r2SCAN+D3(BJ) predicts that YLi4Ag (F-43m) has a volume of 18.0 Å³ per atom.
PBEsol predicts that LaSeF (Cmcm) has a volume of 26.0 Å³ per atom.